Computed values

At the DFT-PBEsol level, Al5BiP3Sb (R3m, rhombohedral) shows a lowest optical phonon at the zone centre (negative if imaginary) of 30.57 cm⁻¹.
According to DFT-PBEsol, InGa4P4Sb (R3m) has a lowest optical phonon at the zone centre (negative if imaginary) of 36.41 cm⁻¹.
According to DFT-PBEsol, manganese copper molybdenum oxide (Mn2CuMoO6) (R3, rhombohedral) has a lowest optical phonon at the zone centre (negative if imaginary) of -35.51 cm⁻¹.
According to DFT-HSE06, BaO8Sb2Zr (P-3m1, trigonal) has a lowest optical phonon at the zone centre (negative if imaginary) of -67.76 cm⁻¹.
At the DFT-r2SCAN level, ClSbSr2 (R-3m, rhombohedral) shows a lowest optical phonon at the zone centre (negative if imaginary) of 68.81 cm⁻¹.
In the lab, Cu2Se (phase not stated) shows a thermal conductivity of 1.57 W/(m K) (298 K) and a thermal conductivity of 1.57 W/(m K) (298 K, p-type). At the DFT-PBEsol level, copper selenide (Cu2Se) (P4_32_12, tetragonal) shows a lowest optical phonon at the zone centre (negative if imaginary) of 49.97 cm⁻¹, a mean lattice thermal conductivity at 300 K of 1.245 W/(m K), a lattice thermal conductivity across the c axis at 300 K of 1.348 W/(m K), a lattice thermal conductivity along the c axis at 300 K of 1.039 W/(m K) and a mean lattice thermal conductivity at 300 K with a single isotope of each element of 1.247 W/(m K).
According to DFT-r2SCAN, GeSSn2Te2 (P3m1, trigonal) (external pressure of 4 GPa) has a lowest optical phonon at the zone centre (negative if imaginary) of 56.70 cm⁻¹.
According to DFT-PBEsol, intermetallic La6InAgZn4 (I4/mmm, tetragonal) (uniaxial [001] strain of +1.2%) has a lowest optical phonon at the zone centre (negative if imaginary) of 26.91 cm⁻¹.